First-principles data

Compound & Case & Theory & Remark & Rh 3d5/2 core-electron binding energy (CEBE) from E$_F$ on a scale anchored to one measured line [eV] & ΔBE(Rh 3d5/2) vs. the substrate peak [eV] & ΔBE_initial(Rh 3d5/2) vs. substrate peak [eV] & Final-state contribution to the Rh 3d5/2 core-level shift relative to the substrate peak [eV] \\
\hline
bare Rh(111) & surface Rh atom (bonded to 9 Rh, and to N and Si of the adsorbate; 0.1 Å above the adsorbate-free surface's top heavy atom) beside reacted SiMe3(NHSiMe3) (split into C4H13NSi2 (on Rh) and 2 × CH3 (on Rh)), coverage 1.01 per nm² & r2SCAN ΔSCF on r2SCAN+rVV10 geometries & its lab check passed, but had no case like this; other products may be lower & 307.12 & -0.10 & -0.23 & 0.13 \\